Formula & Space group & Case & Method & Remark & Result \\
\hline
amorphous In-Zn mixed oxide with a molar In-to-Zn ratio of 5:1 & - & O atom (bonded to 3 In; 3.88 Å from the defect) at an O vacancy (charge +2; the missing O was bonded to 2 In and 2 Zn; nearest metals Zn at 2.3 Å, In at 2.4 Å, In at 2.4 Å, Zn at 2.7 Å and In at 3.8 Å) & LAK on r2SCAN geometries & such values missed their lab check; a learned potential made the glass & C_Q (e²qQ/h) of ¹⁷O 2.92 MHz \\
HF$_{2}$⁻-mediated Ge–Si bond scission in the SiGe model cluster GeH$_{2}$(SiH$_{3}$)-SiH$_{3}$ in water & - & microsolvated by 4 additional H2O, c(etchant) = 1 mol/L, direct path without an adduct & PBE0-D3(BJ)/SMD//B3LYP-D4 & this method missed its lab check & G$_{rel}$ of the reactant complex (RC) at 25 °C, with the infinitely separated reactants set to zero 26.1 kJ/mol; ΔG‡ relative to separated reactants (Ge-F forming, Ge-Si breaking, H transfer, 25 °C) 157.2 kJ/mol; relative Gibbs energy of the post-reaction complex (25 °C, separated reactants as zero) 37.8 kJ/mol \\
β-Si$_{3}$N$_{4}$(0001) with 6.0 NH$_{2}$/nm² and 6.0 NH/nm² & - & band of the free N-H stretch of hydrogen-bonded NH2 bonded to Hf and Si (the lower in wavenumber of 2 such; one mode per cell) at the reacting site after the step N-HfCl(NH2)2* + NH3 → N-Hf(NH2)3* + HCl (earlier: HfCl4 binds at N-H and loses Cl as HCl, then NH3 replaces the grafted group's Cl with NH2, releasing HCl (twice)), in-plane cell area of 1.5 nm² & PBEsol & the product may have lower forms & mean length of the bonds involved in the stretch 1.028 Å \\
OH-terminated SiO$_{2}$(101) (α-cristobalite, single silanols, 4.9 OH nm⁻²) & - & etch step (*NH)SiF3 + HCl(g) → *NH2 + SiClF3(g) (HCl breaking the last Si-N back bond), simulation cell of 1.63 nm² & r2SCAN+rVV10 & the reference surface relaxed to a lower form; the saddle covers only a later part of the step; charges from the smooth valence density & net Bader charge on the N atom involved in the reaction at the transition state -1.64 e; net Bader charge on the Si atom involved in the reaction at the transition state 3.19 e; net Bader charge on the Cl atom involved in the reaction at the transition state -0.74 e; net Bader charge on the H atom involved in the reaction at the transition state 0.48 e \\
diffusion of the O vacancy along the (101) twin boundary in monoclinic HfO2 & - & charge 0 & PBEsol & the same calculation in r2SCAN missed its lab check; not relaxed in its magnetic state; a lower path may exist & migration energy barrier in the [010] direction 2.63 eV; lowest activation energy for migration along the boundary minus that in the bulk 0.85 eV; migration barrier in the easiest direction minus the bulk's, plus the segregation energy 0.10 eV \\
trigonal Ni$_{2}$Al$_{3}$ & P$\bar{3}$m1, trigonal & B bound to the Al vacancy, minimum-energy site among the crystallographically distinct Al positions & RPBE on rescaled r2SCAN geometries & not checked against measurements; the lowest interstitial has a host atom off its site, which may take a high barrier to reach; in the undisturbed crystal it would dissolve less, bind to vacancies more strongly and perhaps move faster & base-10 logarithm of the number of vacancies per host atom needed to bind half of the boron atoms at 100 °C -33.3; base-10 logarithm of the number of vacancies per host atom needed to bind half of the boron atoms at 400 °C -18.4; base-10 logarithm of the number of vacancies per host atom needed to bind half of the boron atoms at 800 °C -11.5 \\
ordered Hf$_{0.5}$Zr$_{0.5}$O$_{2}$ & Pc, monoclinic & defect pair of gallium substituting for hafnium and a vacant oxygen site, at an O site coordinated by 2 Hf and 1 Zr (mean distance 2.11 Å), magnetic moment 0 μB in charge state +1 and 1 μB in charge state 0, metastable configuration in charge state +1 & HSE06 & one charge is never the lowest (negative U) & (+1/0) donor level above the valence band 4.11 eV; (+1/0) donor level below the conduction band 1.51 eV \\
clean Ir(111) & - & ordered monolayer of the thiol C6H5F9S (R-SH → RS* + ½ H2, R = 1H,1H,2H,2H-perfluorohexyl), Γ = 2.24 molecules nm⁻², 1/cell & r2SCAN+rVV10 on rev-vdW-DF2 geometries & not checked against measurements & work function of the bare surface 5.64 eV \\
aqueous cleavage of the Ge-Ge bond of Ge(OGeH3)(GeH3)2-GeH3 (a cluster model of germanium under its native oxide) by HF & - & microsolvated by 3 additional H2O, c(etchant) = 1 mol/L, direct path without an adduct & PBE0-D3(BJ)/SMD//B3LYP-D4 & this method missed its lab check; the change with temperature is unreliable; ωB97M-V's barriers for Ge and SiGe are far above those from measured etch rates & base-10 logarithm of the per-bond Eyring rate in s⁻¹ at 80 °C and an etchant concentration of 1 mol L⁻¹ -9.8 \\
cubic HfC & Fm$\bar{3}$m, cubic & vacancy-mediated migration of cobalt, on the C sublattice, in a pair with one C vacancy & PBEsol on r2SCAN geometries & not checked against measurements; a lower path may be missing; activation energies built on it missed their lab check & migration barrier in all three dimensions 2.09 eV; highest saddle-point energy for solute jumps, relative to the most stable solute–vacancy pair 0.36 eV \\
V_O plus 2 N replacing 2 neighboring O, near the a-HfO$_{2}$/a-Al$_{2}$O$_{3}$ heterointerface & - & 0.1 Å deep in a-Al$_{2}$O$_{3}$, measured from interface 1 & HISS & one site in one model; shallow levels aren't counted; the defect moves or rebonds away from this site; includes a wider rearrangement of the stack; a more oxidized form may be more stable & thermodynamically stable charge state with E$_{F}$ at the valence band maximum of amorphous HfO$_{2}$ 6 e; stable charge state at the CBM of amorphous HfO$_{2}$ -2 e \\
rock salt ZnO with Li on 8.33% of the cation sites and Y on 8.33% of the cation sites & - & stress-free, one quasi-random Zn40Li4Y4O48 cell & LDA & the same calculation in r2SCAN+rVV10 missed its lab check & total energy difference with respect to the wurtzite phase 103.7 meV per formula unit \\
Ga on Hf's site near the interface of amorphous HfO2 on amorphous InGaZnO4 & - & 1.7 Å into the amorphous HfO2 from interface 2, at a site bonded to 6 O & HISS & one site in one model; a metastable level in HSE06; the same calculation in HSE06 missed its lab check & thermodynamic transition level ε(0/-1) relative to the valence band maximum of amorphous InGaZnO$_{4}$ 1.98 eV \\
rutile TiO2 & P42/mnm & Ru on Ti's site, charge 0, spin 1, about D2h symmetry, nucleus: O with 3 Ti at 1.94 to 1.98 Å, 4.58 Å from the atom with the most spin, mean of 8 alike & r2SCAN on HSE06 geometries & in a test radical the isotropic part was over 25% off the all-electron value & ¹⁷O Fermi contact term -0.20 MHz; ¹⁷O anisotropic HFCC A$_{aniso}$ (A∥ = A$_{iso}$ + 2A_aniso) -0.29 MHz \\
clean Cu(111) & - & band of the C-H stretch of CH bonded to two C and Cu (one mode per cell) at the reacting site after the step aniline → NHPh* + H* (aniline dissociates at a bond to H), in-plane cell area of 0.9 nm² & r2SCAN+rVV10 & not checked against measurements; the product may have lower forms & out-of-plane IR intensity per cell 0.4 km/mol \\
(Ga, Y)-codoped w-AlN with Ga on 4.17% and Y on 4.17% of cation sites & - & cell relaxed to zero stress, single Al$_{44}$Ga$_{2}$Y$_{2}$N$_{48}$ SQS, all units switched together via the layered hexagonal phase & LDA & the same calculation in r2SCAN+rVV10 missed its lab check; real films switch at far lower fields & intrinsic E$_{c}$ from the steepest slope of the path (forward) 27.9 MV/cm; intrinsic E$_{c}$ from the steepest slope of the path (backward) 28.1 MV/cm \\
amorphous oxide with a metal composition of In:Ga:Zn = 3:2:1 & - & In atom (bonded to 4 O; 3.84 Å from the defect) at interstitial H (charge -1; as H on metal; nearest metals In at 1.8 Å, In at 2.2 Å, Ga at 3.0 Å, Zn at 3.6 Å and In at 3.7 Å) & r²SCAN & not checked against measurements; a learned potential made the glass; usually not the lowest form at this charge; includes a lasting rearrangement of the glass; without the cell's charged background, about 0.2 eV higher per unit of positive charge; with the core hole its sign may differ & ΔE$_{B}$(In 1s, initial state) with respect to the pristine-film In average 0.21 eV; In 1s BE shift (initial state only, same atom, defective minus pristine) 0.06 eV \\
H-occupied O vacancy in amorphous In-W oxide with In:W = 14:1 & - & averaged over sites & HSE06 & a learned potential made the glass; not checked against measurements; leaves out levels buried in the valence band, so may be too shallow; some of its traps are shallow in r2SCAN, and may ionise in a larger cell & filled KS defect level vs. CBM, q = -1 -0.56 eV \\
the reaction Ni(CH2CHCH2)(Cp)* → Ni(CH2CHCH2)* + (Cp)* on Al/Ni-terminated NiAl(110) precovered with 5.3 CH3 per nm² & - & 0.94 nm² cell & harmonic transition-state theory on RPBE//rev-vdW-DF2 & the saddle has no imaginary mode on a rigid slab; a lower path may have been missed; DFT didn't follow the whole path; may be too fast, as any rise to the separated fragments isn't counted & log10 γ (reaction probability per gas-phase collision with the surface, no blocking by the layer, 300 °C) -25.6 \\
an interstitial H2 molecule in amorphous In2O3 & - & mean over sites beside voids & HISS + transition-state theory with r2SCAN prefactors & a learned potential made the glass; not checked against measurements & log10 rate of the lowest-barrier H$_{2}$ diffusion hop, in s⁻¹, charge state 0, T = 100 °C 2.7; log10 rate of the lowest-barrier H$_{2}$ diffusion hop, in s⁻¹, charge state 0, T = 250 °C 5.5; log10 rate of the lowest-barrier H$_{2}$ diffusion hop, in s⁻¹, charge state 0, T = 400 °C 7.0 \\
short-circuited capacitor of orthorhombic Pca2_1 Hf$_{0.5}$Zr$_{0.5}$O$_{2}$(001) with ZrN(001) electrodes & - & 8 cation planes thick, ordered alloy, rock-salt ZrN strained to fit the film, abrupt single-domain model, polarization counted from cubic fluorite, polarized from bottom to top, with one O moved from the film's outermost layer into the electrode at the top interface, one per 53 Å², neutral cell & r2SCAN+rVV10 & this method missed its lab check & total-energy change for uptake of that oxygen atom by the electrode 3.12 eV \\
amorphous oxide with a metal composition of In:Ga:Zn = 1:4:1 & - & O atom (bonded to 1 In, 1 Ga and 2 Zn; 3.46 Å from the defect) at interstitial H (charge +1; as a hydroxyl; nearest metals Ga at 2.3 Å, Zn at 2.4 Å, Zn at 2.4 Å, Ga at 2.7 Å and Ga at 3.0 Å) & LAK on r2SCAN geometries & such values missed their lab check; a learned potential made the glass & C_Q (e²qQ/h) of ¹⁷O 1.90 MHz \\
alpha-GaN & - & defect pair of calcium substituting for gallium and phosphorus substituting for nitrogen, charge 0, spin 1/2, about C3v symmetry, nucleus: P with 3 Ga at 2.23 Å and 1 Ca at 2.61 Å, part of the defect and with the most spin & HSE06 & the isotropic part lacks core polarization & ³¹P A-tensor principal component of least magnitude -142 MHz; ³¹P hyperfine parameter A$_{yy}$ (principal value of intermediate magnitude) -142 MHz; strongest principal phosphorus-31 hyperfine coupling 589 MHz \\
porous methylated silica glass (SiCOH) containing two CH3 groups per three Si (modeled by Si$_{27}$C$_{18}$O$_{45}$H$_{54}$) & - & reaction Si-CH3 + HBr → Si-Br + CH4 of one molecule with one Si-CH3 bond, one typical bond, r = 1.84 Å, θ(Si–C–X) = 110°/110°/112°, nearest neighbors of attacked Si: 3 O and 1 C, of leaving C: 3 H and 1 Si & r2SCAN on r2SCAN+rVV10 geometries & barely checked against measurements; the glass is a bond-switching model; probably about 0.2 eV too low, to judge by coupled cluster on molecules & relative TS energy ΔE$_{TS}$ (w.r.t. the gas-phase reactant and guest-free glass) 1.83 eV; transition-state energy above the molecule's lowest state beside the bond 1.99 eV \\
amorphous oxide with a metal composition of In:Ga:Zn = 4:1:1 & - & Zn atom (bonded to 4 O; 2.31 Å from the defect) at an O vacancy holding two H (charge +2; as one H on metal and a hydroxyl; the missing O was bonded to 3 In and 1 Zn; nearest metals In at 2.1 Å, In at 2.3 Å, Zn at 2.3 Å, In at 2.6 Å and Ga at 3.3 Å) & HSE06 on r2SCAN geometries & such values missed their lab check; a learned potential made the glass & C_Q(⁶⁷Zn) 47.1 MHz \\
amorphous Al2O3 on amorphous In3GaZn2O8 & - & Zn atom (bonded to 4 O at 1.90 to 2.12 Å; 4.5 Å from the defect's centre; 3.6 Å into the amorphous In3GaZn2O8 from the interface) at an O vacancy (charge 0; 1.1 Å into the amorphous In3GaZn2O8 from the interface) in a stack & HSE06 ΔSCF & atoms' shifts narrowly missed their lab check; one small model of the interface; includes a wider rearrangement of the stack; atoms move off their sites & ΔE$_{B}$(Zn 2p) relative to the same atom in the defect-free system -0.09 eV \\
zinc-blende InP & - & defect pair of magnesium substituting for indium and oxygen substituting for phosphorus, charge 0, atom: Mg with 1 O at 2.09 Å and 3 P at 2.57 Å, part of the defect & HSE06 ΔSCF on r2SCAN geometries & such values missed their lab check, which had only other elements; one k-point can split like atoms by about 0.3 eV; the frozen core may make Mg's shifts 10 to 20% too large & Mg 2p XPS chemical shift vs. Mg on the In site (q = -1) 1.10 eV \\
pristine (110) face of RuO$_{2}$ & - & ordered monolayer of the thiol C8H18S (R-SH → RS* + H*, R = octyl, H* on a surface anion), Γ = 3.4 molecules nm⁻², 2/cell & BEEF-vdW on rev-vdW-DF2 geometries & not checked against measurements; r2SCAN+rVV10's magnetism here may be an artefact; without spin, though the layer may be magnetic & grafting energy per molecule from the vapour onto the ungrafted surface (favourable when negative) -2.05 eV \\
SiO2 on the polar faces of GaN & - & Si atom (bonded to 3 O at 1.60 to 1.66 Å and 1 N at 1.78 Å; 2.4 Å from the defect's centre; 1.1 Å into the amorphous SiO2 from the interface at the N face (000-1) of GaN) at an O vacancy (charge +2; 1.3 Å into the amorphous SiO2 from the interface at the N face (000-1) of GaN) in a stack & PBEsol ΔSCF on HSE06 geometries & atoms' shifts narrowly missed their lab check; one small model of the interface; includes a wider rearrangement of the stack; the frozen core made Si's shifts 12% too large in test molecules & ΔE$_{B}$(Si 2p) relative to the same atom in the defect-free system 1.67 eV; initial-state component of the Si 2p CLS vs. the same atom in the defect-free cell 1.82 eV; final-state component of the Si 2p CLS vs. the same atom in the defect-free cell -0.15 eV \\
hafnon (HfSiO$_{4}$) & - & antimony substituting for hafnium, charge 0, spin 1/2, about D2d symmetry, nucleus: Hf with 8 O at 2.11 to 2.27 Å, 3.63 Å from the atom with the most spin, mean of 4 alike & PBEsol on HSE06 geometries & this charge is never the stable one & net unpaired spin inside the atomic Voronoi polyhedron -0.001 electrons \\
cubic BN & F$\bar{4}$3m, cubic & nickel substituting for boron, charge +1, spin 1, about Cs symmetry, nucleus: N with 4 B at 1.55 to 1.57 Å, 3.97 Å from the atom with the most spin, mean of 2 alike & HSE06 & - & local p-channel spin population (PAW-sphere projection) 0.015 electrons \\
tetragonal CuAl$_{2}$ & I4/mcm, tetragonal & free-standing (100) slab, 1.1 nm thick,, 11-layer slab, Al-terminated on both sides, outermost Al–Al interlayer spacing 1.09 Å before relaxation, ordered N adlayer on the top surface at 3.5 atoms/nm² & r²SCAN & partly reconstructed from the ideal cut & adsorbate height h_N measured from the film's topmost atom 0.12 Å; minimum distance between adsorbed N and its nearest Al neighbor 1.90 Å \\